{"compound": "N2O* dissociation into NO* + N* on the Ir(111) surface at an acac coverage of 3.1 nm⁻²", "system": "1.61 nm² cell, acac: acetylacetonate", "method": "harmonic transition-state theory on rev-vdW-DF2", "remark": "this method missed its lab check on clean surfaces' barriers; the layer rearranges into a lower form than its reference; the layer has a lower arrangement that the search missed; the barrier may be far too high, as the path may not begin at the reactant's lowest pose; the search may have missed a lower arrangement of the layer", "log10 of the backward rate constant in s⁻¹ (300 °C, per site at unit coverages)": -1.1}
{"compound": "diffusion of subsurface O toward the W(110) surface", "system": "the most weakly bound atom of an adsorbed layer of 10.5 O atoms/nm² (6 per cell), with the others left on the surface, from its most stable site 2.15 to 4.3 Å deep to that up to 2.15 Å deep", "method": "r²SCAN+rVV10 on rescaled rev-vdW-DF2 geometries", "remark": "not checked against measurements; not the effective barrier, as the route passes a lower minimum that would trap the atom", "energy of the saddle point relative to the starting site (without zero-point energy) [eV]": 0.69}